r2SCAN+rVV10 run on Pb5S6Sr [C2/m] finished: Sr–S nearest-neighbor distance = 2.97 Å, Pb–S nearest-neighbor distance = 2.98 Å
r2SCAN+U+rVV10 run on Cl3CoNa [C2/c] finished: Co–Cl nearest-neighbor distance = 2.24 Å, Na–Cl nearest-neighbor distance = 2.73 Å
DFT (r2SCAN) run on LaPSc [I4/mmm] finished: Sc–P nearest-neighbor distance = 2.81 Å, La–P nearest-neighbor distance = 3.14 Å
r2SCAN+rVV10 run on platinum sesquisulfide [R-3m] finished: Pt–S nearest-neighbor distance = 2.31 Å
DFT (r2SCAN) run on GeMn5 [Cmmm] finished: Mn–Ge nearest-neighbor distance = 2.67 Å, shortest Mn–Mn distance = 2.67 Å
r2SCAN+U run on Rb2GaPuBr6 [P21/c] finished: Pu–Br nearest-neighbor distance = 2.87 Å, Ga–Br nearest-neighbor distance = 3.06 Å, Rb–Br nearest-neighbor distance = 3.46 Å
DFT (r2SCAN) run on Pt12AlSn3 [P4/mmm] finished: Pt–Al nearest-neighbor distance = 2.74 Å, shortest Pt–Pt distance = 2.74 Å, Pt–Sn nearest-neighbor distance = 2.82 Å
DFT (r2SCAN) run on Sc6Pd5Sb [Cmmm] finished: Sc–Pd nearest-neighbor distance = 2.79 Å, Sc–Sb nearest-neighbor distance = 2.94 Å
r2SCAN+rVV10 run on Bi3In3La2 [Pmmm] finished: shortest In–In distance = 3.31 Å, In–Bi nearest-neighbor distance = 3.34 Å, La–Bi nearest-neighbor distance = 3.39 Å
DFT (r2SCAN) run on AgAl2Li2 [R-3m] finished: shortest Li–Li distance = 2.66 Å, Ag–Al nearest-neighbor distance = 2.68 Å
DFT (r2SCAN) run on KLiNpF6 [P-31c] finished: Li–F nearest-neighbor distance = 2.06 Å, Np–F nearest-neighbor distance = 2.17 Å, K–F nearest-neighbor distance = 2.66 Å
DFT (r2SCAN) run on CoLa2P3Rh4 [P-4m2] finished: Rh–P nearest-neighbor distance = 2.38 Å, Co–Rh nearest-neighbor distance = 2.41 Å, La–P nearest-neighbor distance = 3.16 Å
DFT (r2SCAN) run on B2Mg2Rh5Ta [P4/mbm] finished: Rh–B nearest-neighbor distance = 2.18 Å, Ta–Rh nearest-neighbor distance = 2.63 Å, Mg–B nearest-neighbor distance = 2.72 Å
DFT (r2SCAN) run on NSc2 [R-3m] finished: Sc–N nearest-neighbor distance = 2.22 Å
r2SCAN+U run on Hg3VTe2F6 [C2/m] finished: V–F nearest-neighbor distance = 1.85 Å, Hg–Te nearest-neighbor distance = 2.66 Å
DFT (r2SCAN) run on Ir3Se2Te4 [C2/m] finished: Ir–Se nearest-neighbor distance = 2.54 Å, Ir–Te nearest-neighbor distance = 2.59 Å